Computed values

r2SCAN+rVV10 gives a chromium dopant on a copper site in MgCu$_{2}$SiS$_{4}$ in Pmn2$_{1}$ (1-in-8 replacement) (remark: doubtful: it includes the strain energy of another functional's geometry) a substitution energy of 0.41 eV.

r2SCAN gives In substituting for Mg in Ca3Mg2Ag in P4/mmm (1 in 8) a substitution energy of -1.07 eV.

PBEsol gives a silicon dopant on a germanium site in FeAl$_{6}$Ge$_{2}$ (iron aluminum germanide) in P31m (1-in-12 replacement) a substitution energy of -0.02 eV.

r2SCAN predicts that a vanadium dopant on a titanium site in TiMoSTe$_{3}$ in P3m1 (1-in-4 replacement) (remark: doubtful: it includes the strain energy of another functional's geometry) has a substitution energy of 1.21 eV.

r2SCAN predicts that a phosphorus dopant on an arsenic site in Na$_{2}$RaAs$_{2}$ (sodium radium arsenide) in I4/mmm (1-in-18 replacement) has a substitution energy of 0.24 eV.

r2SCAN predicts that a gold dopant on a rhodium site in ZrRhP (zirconium rhodium phosphide) in Pnma (1-in-8 replacement) has a substitution energy of 2.48 eV.

SG4 predicts that a tellurium dopant on a selenium site (site 2 of 2) in Ti$_{3}$S$_{4}$Se$_{2}$ in P3m1 (1-in-8 replacement) (remark: doubtful: it includes the strain energy of another functional's geometry) has a substitution energy of 0.59 eV.

PET-OMat-S (machine-learned potential) gives an iridium dopant on a titanium site in NiAs-type TiSe (1-in-18 replacement) a substitution energy of 2.92 eV.

SOGGA11 predicts that a silicon dopant on an antimony site (site 2 of 3) in Y$_{6}$Sb$_{5}$Se in C2/m (1-in-15 replacement) (remark: doubtful: it includes the strain energy of another functional's geometry) has a substitution energy of 1.09 eV.

LDA gives an iron dopant on a vanadium site (next to 3 Ge and 7 Si) in V$_{2}$Mo$_{2}$Ge$_{3}$Si$_{5}$ in Amm2 (1-in-6 replacement) (remark: doubtful: it includes the strain energy of another functional's geometry) a substitution energy of 0.82 eV.

PBEsol predicts that Al substituting for B in Sc2Rh4Pt2B in I4/mmm (1 in 4) has a substitution energy of 2.52 eV.

HSE06 gives a gallium dopant on a titanium site in CaTi$_{2}$O$_{4}$ (calcium titanium oxide) in Cmcm (1-in-12 replacement) (remark: doubtful: the cell isn't fully relaxed) a substitution energy of 3.40 eV.

PET-MAD-S 1.6 (machine-learned potential) predicts that an arsenic dopant on a bismuth site (site 1 of 2) in Ba$_{2}$Bi$_{2}$O$_{7}$ (barium bismuth oxide) in Imma (1-in-8 replacement) has a substitution energy of -0.67 eV.

r2SCAN gives a tin dopant on a germanium site in BaAg$_{2}$GeSe$_{4}$ in I222 (1-in-4 replacement) a substitution energy of -0.14 eV.

r2SCAN gives a tin dopant on a gallium site (site 1 of 2) in Ga$_{3}$Al$_{4}$As$_{7}$ (gallium aluminum arsenide) in I-4m2 (1-in-6 replacement) a substitution energy of 1.84 eV.

PET-OMat-S (machine-learned potential) gives Mn substituting for V in NbVP in P31m (1 in 9) a substitution energy of 0.15 eV.

LDA predicts that Zn substituting for Mg in Mg2ScPd2 in P-3m1 (1 in 12) (remark: doubtful: it includes the strain energy of another functional's geometry) has a substitution energy of 0.30 eV.

r2SCAN gives a bromine dopant on an oxygen site in rutile GeO$_{2}$ (1-in-16 replacement) a substitution energy of 7.39 eV.

OFR2 gives a manganese dopant on an yttrium site in fergusonite YNbO$_{4}$ in C2/c (1-in-4 replacement) (remark: doubtful: it includes the strain energy of another functional's geometry) a substitution energy of 6.82 eV.

SCAN+rVV10 gives In substituting for Hg in HgSe in P42/mnm (1 in 16) (remark: doubtful: it includes the strain energy of another functional's geometry) a substitution energy of -0.51 eV.

MACE-MPA-0 (machine-learned potential) predicts that an indium dopant on a gallium site (next to 1 As and 3 P) in Ga$_{3}$P$_{2}$As in P6$_{3}$mc (1-in-24 replacement) has a substitution energy of 0.44 eV.

r2SCAN+rVV10 predicts that Cu substituting for Pt (next to 8 Pt and 4 V) in TiVPt6 in P4/mmm (1 in 24) (remark: doubtful: it includes the strain energy of another functional's geometry) has a substitution energy of 0.61 eV.

PBEsol gives a selenium dopant on a phosphorus site in Zn$_{2}$SnSiP$_{4}$ in I-4 (1-in-16 replacement) a substitution energy of 0.54 eV.

HSE06 predicts that a cobalt dopant on a gold site in Nb-Au compound NbAu$_{2}$ in P6/mmm (1-in-18 replacement) (remark: doubtful) has a substitution energy of 1.06 eV.

r2SCAN+SOC gives a copper dopant on a gold site (6-fold site) in Ni$_{3}$Au$_{3}$Te$_{8}$ (nickel gold telluride) in R-3m (1-in-6 replacement) (remark: doubtful: it includes the strain energy of another functional's geometry) a substitution energy of -0.09 eV.

WC predicts that a nickel dopant on a platinum site in pyrite-type PtP$_{2}$ in Pa-3 (1-in-8 replacement) (remark: doubtful: it includes the strain energy of another functional's geometry) has a substitution energy of 1.08 eV.

r2SCAN gives a lanthanum dopant on a uranium site (18-fold site) in U$_{2}$Ni$_{12}$P$_{7}$ (uranium nickel phosphide) in P-6 (1-in-4 replacement) (remark: doubtful) a substitution energy of -0.44 eV.

PBEsol predicts that a titanium dopant on a tantalum site (site 1 of 2) in ordered Ta$_{2}$W$_{2.5}$Mo$_{0.5}$ in P4/mmm (1-in-16 replacement) has a substitution energy of 0.34 eV.

HSE06 gives a titanium dopant on a molybdenum site in SrMo$_{6}$Se$_{8}$ (strontium molybdenum selenide) in R-3 (1-in-12 replacement) (remark: doubtful: it includes the strain energy of another functional's geometry) a substitution energy of -1.52 eV.

MS-PBEl gives a selenium dopant on an arsenic site (8-fold site) in KCd$_{4}$As$_{3}$ (potassium cadmium arsenide) in R-3m (1-in-12 replacement) (remark: doubtful: it includes the strain energy of another functional's geometry) a substitution energy of -0.24 eV.

PBEsol predicts that an yttrium dopant on a zirconium site in α-ZrCr$_{2}$ (1-in-8 replacement) has a substitution energy of 1.51 eV.

r2SCAN-L gives a lanthanum dopant on a barium site in Ba-Ga compound BaGa$_{4}$ in I4/mmm (1-in-5 replacement) (remark: doubtful: it includes the strain energy of another functional's geometry) a substitution energy of -0.15 eV.